WC predicts that TaWMo2Ge4Si4 (space group Imm2, #44) has a density of states within about 0.4 eV of the Fermi level of 0.298 states/eV per atom.